First-principles data

We ran rev-vdW-DF2 on substitutional In at a lattice site 3.9 Å below the stepped Ru(10-15) surface and found that its height of In above the clean surface's top atoms is -3.82 Å, its displacement of In from the lattice site is 0.07 Å, its distance from In to the nearest Ru is 2.71 Å, its Bader charge of In is 0.52 e and its largest displacement of a host atom is 0.17 Å.
We ran rev-vdW-DF2 on the Si-terminated CoSi2(111) surface with one Si atom at 6.1 Å depth replaced by In and found that its height of In above the clean surface's top atoms is -6.01 Å, its displacement of In from the lattice site is 0.08 Å, its distance from In to the nearest Co is 2.45 Å, its distance from In to the nearest Si is 2.74 Å, its Bader charge of In is 0.48 e and its largest displacement of a host atom is 0.24 Å.
We ran rev-vdW-DF2 on In in place of one Pd atom 3.9 Å below the Pd(100) surface and found that its height of In above the clean surface's top atoms is -3.84 Å, its displacement of In from the lattice site is 0.04 Å, its distance from In to the nearest Pd is 2.77 Å, its Bader charge of In is 0.82 e and its largest displacement of a host atom is 0.09 Å.
When the Si-terminated PtSi(011) surface with one Si atom at 1.9 Å depth replaced by In (b < a < c setting) is calculated with rev-vdW-DF2, the height of In above the clean surface's top atoms is -1.97 Å, the displacement of In from the lattice site is 0.13 Å, the distance from In to the nearest Pt is 2.63 Å, the distance from In to the nearest Si is 2.88 Å, the Bader charge of In is 0.72 e and the largest displacement of a host atom is 0.25 Å.
When substitutional In at a lattice site 0.7 Å below the stepped Rh(211) surface is calculated with rev-vdW-DF2, the height of In above the clean surface's top atoms is -0.19 Å, the displacement of In from the lattice site is 0.56 Å, the distance from In to the nearest Rh is 2.74 Å, the Bader charge of In is 0.60 e and the largest displacement of a host atom is 0.05 Å.
We ran rev-vdW-DF2 on In in place of one Si atom 3.1 Å below the Si-terminated C54-TiSi2(111) surface (axes a < b < c) (remark: the clean surface is partly reconstructed) and found that its height of In above the clean surface's top atoms is -3.03 Å, its displacement of In from the lattice site is 0.09 Å, its distance from In to the nearest Si is 2.66 Å, its distance from In to the nearest Ti is 2.70 Å, its Bader charge of In is -0.13 e and its largest displacement of a host atom is 0.22 Å.
When a single In-for-Al substitution in the terminating Al plane of Al3Ti(110) is calculated with rev-vdW-DF2, the height of In above the clean surface's top atoms is 0.29 Å, the displacement of In from the lattice site is 0.29 Å, the distance from In to the nearest Al is 2.78 Å, the distance from In to the nearest Ti is 2.99 Å, the Bader charge of In is -0.56 e and the largest displacement of a host atom is 0.06 Å.
When Si-terminated IrSi(011) with one Ir atom 0.6 Å below the surface replaced by In (c > a > b cell setting, In does not stay on the site when relaxed) is calculated with rev-vdW-DF2, the height of In above the clean surface's top atoms is 0.96 Å, the displacement of In from the lattice site is 1.65 Å, the distance from In to the nearest Ir is 2.76 Å, the distance from In to the nearest Si is 2.86 Å, the Bader charge of In is 0.48 e and the largest displacement of a host atom is 0.25 Å.
We ran rev-vdW-DF2 on one indium atom incorporated on the cobalt sublattice of CoAl at 2.1 Å below the Al/Co-terminated (110) face (remark: metastable, as a structure with a displaced host atom lies over 1 eV lower) and found that its height of In above the clean surface's top atoms is -1.85 Å, its displacement of In from the lattice site is 0.29 Å, its distance from In to the nearest Al is 2.61 Å, its distance from In to the nearest Co is 2.62 Å, its Bader charge of In is -0.53 e and its largest displacement of a host atom is 0.50 Å.
When the Si-terminated TaSi2(10-12) surface with one Si atom at 1.9 Å depth replaced by In is calculated with rev-vdW-DF2, the height of In above the clean surface's top atoms is -1.84 Å, the displacement of In from the lattice site is 0.07 Å, the distance from In to the nearest Si is 2.67 Å, the distance from In to the nearest Ta is 2.70 Å, the Bader charge of In is -0.09 e and the largest displacement of a host atom is 0.39 Å.
When In substituting for one Ta atom at a depth of 4.6 Å in Ta(110) is calculated with rev-vdW-DF2, the height of In above the clean surface's top atoms is -4.55 Å, the displacement of In from the lattice site is 0.03 Å, the distance from In to the nearest Ta is 2.94 Å, the Bader charge of In is -0.55 e and the largest displacement of a host atom is 0.13 Å.
We ran rev-vdW-DF2 on a single In_Si defect in the first atomic layer of Co/Si-terminated CoSi(100) and found that its height of In above the clean surface's top atoms is 0.64 Å, its displacement of In from the lattice site is 0.64 Å, its distance from In to the nearest Co is 2.55 Å, its distance from In to the nearest Si is 2.89 Å, its Bader charge of In is 0.35 e and its largest displacement of a host atom is 0.13 Å.
We ran rev-vdW-DF2 on In in place of one W atom 4.6 Å below the W(100) surface and found that its height of In above the clean surface's top atoms is -4.63 Å, its displacement of In from the lattice site is 0.02 Å, its distance from In to the nearest W is 2.80 Å, its Bader charge of In is 0.06 e and its largest displacement of a host atom is 0.08 Å.